Calculated properties

At the r²SCAN + T-matrix and Boltzmann transport level, a Mn_Si center in 4H-SiC in P63mc (4H polytype, quasi-cubic (k) Si site, charge -2, 5 unpaired electrons, no free-carrier scattering, 1e20 defects/cm³, averaged over directions) (remark: this method missed its lab check on dopants that give free carriers; the defect's scattering is probably a little low; leaves out scattering by the defect's spin or reorientation) shows a lattice thermal conductivity at 300 K with defect scattering from force-constant changes only of 271 W/m-K.